Computed values

| formula | space group | method | remark | cell parameter a [angstrom] |
|---|---|---|---|---|
| GeH4 | I-43m, cubic | HSE06+D3 | doubtful: two programs disagree under rev-vdW-DF2 | 5.396 |